{"formula": "fluorine-on-oxygen substitutional defect in amorphous indium-gallium-zinc oxide (In:Ga:Zn molar ratio of 2:1:3)", "case": "at an O site originally bonded to Zn at 1.94 Å, Zn at 1.97 Å, In at 2.12 Å, In at 2.27 Å, Fermi level at the conduction band minimum, against ½F2 and ½O2", "xc": "DFT-HSE06", "remark": "a learned potential made the glass; not checked against measurements; one site in one model", "E^f (q = +1) [eV]": -0.93}
{"formula": "cyclo[CH₂CH₂CH₂CH₂CH₂CH] adsorbed on RuSi(110) (CsCl structure) with mixed Ru/Si termination", "xc": "optB88-vdW//rev-vdW-DF2", "remark": "the same calculation in rev-vdW-DF2 missed its lab check", "formation energy ΔE_f with respect to gaseous CH₄ and H₂ [eV]": 3.88}
{"formula": "SiH adsorbed on Si-terminated C49-TiSi2(021) (axes a < c < b)", "xc": "RPBE//rev-vdW-DF2", "remark": "the same calculation in rev-vdW-DF2 missed its lab check", "formation energy ΔE_f with respect to gaseous SiH₄ and H₂ [eV]": -0.37}
{"formula": "adsorbed CH₃CHCHN(CH₂)CH₂ on Si-terminated NiSi₂(111)", "xc": "rev-vdW-DF2", "remark": "this method missed its lab check", "energy of formation from CH₄(g), NH₃(g) and H₂(g) [eV]": 4.04}
{"formula": "Ta(HF)(NH)F2 adsorbed on N-terminated ε-TaN(10-11)", "xc": "r2SCAN+rVV10//rev-vdW-DF2", "remark": "the same calculation in rev-vdW-DF2 missed its lab check; some starts fell apart, so it may be short-lived", "formation energy relative to Ta(s), HF(g), NH₃(g) and H₂(g) [eV]": -6.32}
{"formula": "amorphous indium zinc oxide (2:1 In:Zn) with one O replaced by N", "case": "at an O site originally bonded to In at 2.05 Å, In at 2.10 Å, In at 2.20 Å, In at 2.34 Å, Fermi level at the conduction band minimum, against ½N2 and ½O2", "xc": "DFT-r2SCAN", "remark": "a learned potential made the glass; not checked against measurements, and a related check on crystals missed; a single hole may be bound too weakly; one site in one model", "E^f (q = 0) [eV]": 5.14}
{"formula": "CH2CHCC adsorbed on Al/Co-terminated CoAl(110)", "xc": "r2SCAN+rVV10//rev-vdW-DF2", "remark": "the same calculation in rev-vdW-DF2 missed its lab check; the slab's lower magnetic state isn't used", "formation energy ΔE_f with respect to gaseous CH₄ and H₂ [eV]": 4.86}
{"formula": "adsorbed SiCl₂SiCl₃ on Si-terminated Mo₃Si(110)", "xc": "optB88-vdW//rev-vdW-DF2", "remark": "the same calculation in rev-vdW-DF2 missed its lab check", "energy of formation from HCl(g), SiH₄(g) and H₂(g) [eV]": -5.87}
{"formula": "Mo(NH)Br3 adsorbed on Mo/N-terminated β-Mo2N(001)", "xc": "RPBE//rev-vdW-DF2", "remark": "the same calculation in rev-vdW-DF2 missed its lab check; the program warned about an electronic state", "formation energy relative to Mo(s), HBr(g), NH₃(g) and H₂(g) [eV]": -3.82}
{"formula": "CCCC adsorbed on the Ru (10-15) facet", "xc": "RPBE//rev-vdW-DF2", "remark": "the same calculation in rev-vdW-DF2 missed its lab check", "formation energy ΔE_f with respect to gaseous CH₄ and H₂ [eV]": 6.44}
{"formula": "interstitial F in amorphous InGaZnO4 of low density (5.53 g/cm³)", "case": "at a site where it rests at charge -1 as a fluoride ion, with F bonded to Ga at 2.00 Å, In at 2.20 Å, Fermi level at the conduction band minimum, against ½F2", "xc": "DD-PBE0", "remark": "a learned potential made the glass; not checked against measurements; one site in one model", "E^f (q = -1) [eV]": -3.61}
{"formula": "amorphous indium gallium oxide (1:1 In:Ga) with one O replaced by Cl", "case": "at an O site originally bonded to Ga at 1.84 Å, Ga at 1.86 Å, In at 2.08 Å, Fermi level at the conduction band minimum, against ½Cl2 and ½O2", "xc": "HSE06 (relaxed in HSE06)", "remark": "a learned potential made the glass; not checked against measurements; one site in one model; the ion has left its site, so it's more like an interstitial near a neutral vacancy", "E^f (q = -1) [eV]": 4.03}
{"formula": "amorphous gallium zinc oxide (5:1 Ga:Zn) with one O replaced by N", "case": "at an O site originally bonded to Ga at 1.90 Å, Ga at 1.92 Å, Zn at 2.01 Å, Zn at 2.12 Å, Fermi level at the conduction band minimum, against ½N2 and ½O2", "xc": "DFT-r2SCAN", "remark": "a learned potential made the glass; not checked against measurements, and a related check on crystals missed; a single hole may be bound too weakly; one site in one model", "E^f (q = 0) [eV]": 4.76}
{"formula": "Cu(CH₃C(O)CHC(CH₂)O) fragment adsorbed on the (111) surface of copper", "xc": "optB88-vdW//rev-vdW-DF2", "remark": "the same calculation in rev-vdW-DF2 missed its lab check", "formation energy relative to Cu(s), CH₄(g), H₂O(g) and H₂(g) [eV]": 5.81}
{"formula": "CHOH adsorbed on Mo(110) with an O precoverage of 10.7 nm⁻²", "case": "1.12 nm² cell", "xc": "optB88-vdW//rev-vdW-DF2", "remark": "the same calculation in rev-vdW-DF2 missed its lab check on clean surfaces; the layer has a lower arrangement that the search missed", "energy of formation from CH₄(g), H₂O(g) and H₂(g) [eV]": 1.20}
{"formula": "nitrogen-on-oxygen substitutional defect in amorphous indium-gallium-zinc oxide (In:Ga:Zn molar ratio of 2:3:1)", "case": "at an O site originally bonded to Ga at 1.85 Å, Ga at 2.02 Å, In at 2.09 Å, Fermi level at the conduction band minimum, against ½N2 and ½O2", "xc": "DFT-r2SCAN", "remark": "a learned potential made the glass; not checked against measurements, and a related check on crystals missed; a single hole may be bound too weakly; one site in one model", "E^f (q = 0) [eV]": 4.53}